We ran HSE06 on a near-interface V_O–H complex for SiO₂ on Si₀.₇₅Ge₀.₂₅(001) pseudomorphically strained to Si (located in Si₀.₇₅Ge₀.₂₅, interface 1 at a distance of 0.3 Å) (remark: one site in one model; not checked against measurements) and found that its binding energy (positive if bound) relative to interstitial H 8.3 Å into the Si0.75Ge0.25 (Fermi level at the VBM of Si0.75Ge0.25) is 1.08 eV, its binding energy (positive if bound) relative to interstitial H 8.3 Å into the Si0.75Ge0.25 (Fermi level at mid-gap of Si0.75Ge0.25) is 1.08 eV and its binding energy (positive if bound) relative to interstitial H 8.3 Å into the Si0.75Ge0.25 (Fermi level at the CBM of Si0.75Ge0.25) is 0.77 eV.